Simulation summary

(0001)-oriented Ti2Pd2Sn surface (R-3m, no. 166), 9.5 Å thick film; r²SCAN; mean distance to the nearest neighbour: 2.651 Å; distance between the film's outermost nuclei: 7.832 Å; shortest distance between two atoms: 2.567 Å
Pd3Cu4 (R-3, no. 148), Zn atom occupying a Cu lattice site (next to 8 Cu), 1 of 16 replaced; PBEsol; substitution energy: -0.70 eV
antiperovskite Yb3PbO, Sc atom occupying an Yb lattice site, 16.7% Sc-doped; PBEsol (remark: doubtful: the average over energy may be far from the value at the Fermi level itself, and can even change the other way); density of states within about 0.4 eV of the Fermi level: 1.563 states/eV per atom
(100)-oriented ScRhCuSi2 surface (I-4m2, no. 119), 5.7 Å thick film; HISS; calculated band gap: 0.00 eV
Sr3HfV2O9 (P-3m1, no. 164), neutral vacant Sr site (site 1 of 2), 30-atom supercell; r²SCAN; density of states within about 0.4 eV of the Fermi level: 0.184 states/eV per atom; spin polarisation near the Fermi level: 85.64 %; net spin moment of the cell: 2 μB; largest spin moment on one atom: 0.602 μB
In2Al2NAs3 (Amm2, no. 38); AM05; density of states within about 0.4 eV of the Fermi level: 0.172 states/eV per atom
Sb2AsS2 (C2/m, no. 12), Al atom occupying a S lattice site (3-fold site), 12.5% Al-doped; rVV10; lattice constant a: 11.96 Å; lattice constant b: 4.073 Å; lattice constant c: 13.00 Å; mean distance from the doped site to its 3 nearest neighbours: 2.819 Å; change in volume per atom: 2.770 %
ordered In0.375Ga0.125Al0.5N (R-3m, no. 166), P atom occupying a N lattice site (next to 6 Al), 12.5% P-doped; LDA; calculated gap between filled and empty levels: 0.000 eV